orthorhombic Co₃PdNi₄ (Pmm2, orthorhombic), gold-on-cobalt substitution (next to 6 Co, 2 Ni and 4 Pd), 1 of 12 replaced by MACE-MPA-0 (machine-learned potential) -> substitutional energy 0.6 eV
CaZn₂GaSi, slab cut parallel to the (100) plane, ≈8-Å-thick layer with the outermost Ca substituted by La, indices in the ordered crystal's lattice basis by optB88-vdW -> vacuum work function 3.5 eV
cubic AgCuSn(1 1 0) (F-43m, cubic), slab thickness = 10.7 Å by DFT-HSE06 (remark: doubtful: it includes the strain energy of another functional's geometry) -> surface energy γ 0.8 J/m²
hexagonal Ca₃NiIn₃Ge₂(10-10) (P-62m, hexagonal), slab thickness = 18.9 Å by SG4 (remark: doubtful: it includes the strain energy of another functional's geometry) -> surface energy γ 1.0 J/m²
orthorhombic La₂Pt₄AlSi₃ (C222, orthorhombic) by DFT-r2SCAN -> unit-cell parameter a 6.067 angstrom, cell parameter along the b axis 6.078 angstrom, unit cell dimension c 10.05 angstrom
tetragonal Pt₃Al (P4/mbm, tetragonal), scandium-on-aluminum substitution, 1 of 8 replaced by DFT-PBEsol -> near-Fermi-level density of states (DOS, window half-width ≈ 0.4 eV) 0.567 states/eV per atom
La3NiAl5 (P31m) by DFT (LDA) -> near-Fermi-level density of states (DOS, window half-width ≈ 0.4 eV) 0.647 states/eV per atom
ilmenite-type NiTiO₃, potassium-on-titanium substitution, 1 of 8 replaced by r2SCAN-L (remark: not the ground state) -> calculated maximum gap around the Fermi energy 0.350 eV, calculated ε(lowest unoccupied) − ε(highest occupied) 0.316 eV